Simulation summary

Q: What does HSEsol give for Li3AsSe4 (P-43m)?
A: The calculated bandgap is 0.95 eV.

Q: What does M05-2X give for KInTe2 (I4/mcm) (on the lattice of TlInTe2)?
A: The calculated bandgap is 3.92 eV.

Q: What does DD-r²SCANH give for MgHgZn2S4 (I-42m)?
A: The calculated bandgap is 3.18 eV.

Q: What does PBEsol give for LiTaF6 (Fm-3m)?
A: The calculated bandgap is 6.35 eV.

Task: estimate the r2SCAN result for 4H-ZnS (P63mc) (-2% uniaxial strain along [11-20]).
Answer: calculated bandgap 2.68 eV
Experimentally, unstrained ZnS (4H, P63mc) has a band gap of 3.85 eV.

Task: estimate the r²SCAN+SOC result for Sn2PtCdO6 (Cmmm) (+1.5% uniaxial strain along [001], other dimensions held).
Answer: calculated bandgap 0.00 eV

Task: estimate the sX-LDA result for CaF2-type CoSi2.
Answer: calculated bandgap 0.00 eV

Task: estimate the r²SCAN0 result for BeSrPH (P3m1) (on the lattice of CaBePH).
Answer: calculated bandgap 2.80 eV

Task: estimate the r2SCAN result for Na3K3H4F2 (Cm).
Answer: calculated bandgap 3.76 eV

Q: What does HSE12 give for Y2Al2Se (R-3m)?
A: The calculated bandgap is 0.00 eV.

Task: estimate the HLE16 result for AlNaAsH (P63mc) (at 3 GPa).
Answer: calculated bandgap 2.94 eV

Q: What does LDA give for Cu2Ca (Imma) (on the lattice of CaAu2)?
A: The calculated bandgap is 0.00 eV.

Q: What does HISS give for ZnO (F-43m)?
A: The calculated bandgap is 3.35 eV.
Experimentally, it has a band gap of 3.27 eV (zinc blende).

Task: estimate the LDA (VWN) result for TaAu5 (C2/m) (-1.5% biaxial strain in the (001) plane).
Answer: calculated bandgap 0.00 eV

Q: What does B3PW91 give for Al2Ga2Te5Se (Cm)?
A: The calculated bandgap is 1.84 eV.

Task: estimate the HSE06 result for Zn3Cd3SeTe5 (P3m1) (at 1.5 GPa).
Answer: calculated bandgap 1.20 eV